## monoclinic Ca2N3Ta [C2/m]
SevenNet-0 (machine-learned potential) results
volume: 13.1 Å3/atom

## hexagonal CGaMnTi [P-6m2]
r2SCAN results
remark: doubtful: it includes the strain energy of another functional's geometry
formation energy per atom: -0.47 eV atom⁻¹